DFT results

## gaseous SiF3, name: silicon trifluoride
ωB97M-V//ωB97X-D3(BJ) results
Si 3s AO contribution to the ionized MO (vertical ionization): 41 %
Si 3p AO contribution to the ionized MO (vertical ionization): 28 %
F 2p AO contribution to the ionized MO (vertical ionization): 24 %
ionized-orbital character not attributable to occupied free-atom shells (vertical ionization): 6 %
r.m.s. radius of the orbital that loses an electron on vertical ionisation: 1.4 angstrom